r2SCAN meta-GGA run on Rh3Pt (space group Pm-3m) finished: mean Bader charge (Rh) = 0.10 e, mean Bader charge (Pt) = -0.30 e
r2SCAN meta-GGA run on Mo2Al13 (space group P-1) finished: permittivity at 633 nm (ε1) = 15, permittivity at 633 nm (ε2) = 35
r2SCAN meta-GGA run on Nb3S5 (space group P1) finished: electrons per atom (filled shells, Nb 4d) = 4.1, electrons per atom (filled shells, S 3p) = 4.4, band centre from the Fermi level (filled shells, S 3p) = -4.36 eV
r2SCAN meta-GGA run on Fe3Zn4 (space group P6_3/m) finished: field gradient Vzz (Fe) = -2.69 ×10²¹ V/m², field gradient's asymmetry (Fe) = 0.51